First-principles data

Crystal & Space group & Theory & Calculated band gap [eV] \\
\hline
TaW2MoB4 & #25 & r2SCAN & 0.00 \\
BaTe3 & #113 & DD-r2SCANH with spin-orbit coupling & 1.41 \\
SrGeSeS & P21 & r2SCAN+rVV10 & 1.86 \\
CsAg3S2 & #12 & HSE06 & 1.32 \\
Cd6Ti6TeO20 & #1 & r2SCAN & 2.39 \\
HfAu4 & P21/m & r2SCAN & 0.00 \\
RuOsGe3 & Pnc2 & HSE06 & 1.14 \\
GaSbO4 & #109 & DD-r2SCANH with spin-orbit coupling & 4.11 \\